Simulation summary

compound & theory & remark & free energy of adsorption with harmonic vibrational contributions at 200 °C and 10 Pa [eV] & free energy of adsorption with harmonic vibrational contributions at 300 °C and 10 Pa [eV] & free energy of adsorption with harmonic vibrational contributions at 400 °C and 10 Pa [eV] \\
\hline
cyclo-CH₂CH₂CH₂CHCH adsorbed on the Al/Rh-terminated RhAl(110) surface & r2SCAN+rVV10//rev-vdW-DF2 & the same calculation in rev-vdW-DF2 missed its lab check on binding energies & -0.05 & 0.22 & 0.49 \\
CH3CH(CH3)CH3 adsorbed on N-terminated ε-TaN(10-11) & rev-vdW-DF2 & this method missed its lab check on binding energies & 0.48 & 0.72 & 0.95 \\
O2 adsorbed on Al/Ir-terminated IrAl(110) & rev-vdW-DF2 & this method missed its lab check on binding energies; some starts fell apart, so it may be short-lived & -0.09 & 0.16 & 0.40 \\
CH₃CH₂CH₂CH₃ on Si-terminated NbSi₂(10-12) & optB88-vdW//rev-vdW-DF2 & the same calculation in rev-vdW-DF2 missed its lab check on binding energies & 0.61 & 0.83 & 1.05 \\